GaAl2P3 (gallium aluminum phosphide) (Imm2), +2% axial strain along [100] at fixed cross-section
functional: r2SCAN
mean nearest-neighbour (NN) spacing: 2.375 Å
shortest Al nearest-neighbour distance: 2.374 Å
distance from aluminum to the furthest atom in its first coordination sphere: 2.389 Å

RuRhAu2 (I-4m2)
functional: OFR2
V/N: 15.2 A^3/atom

Rb2KAu3Bi2 intermetallic (R-3m)
functional: TASK
calculated band gap Eg: 1.75 eV

InAlP2 (P-4m2), at 2 GPa
functional: HSE06
remark: without LO-TO splitting
top zone-centre optical mode: 445 cm-1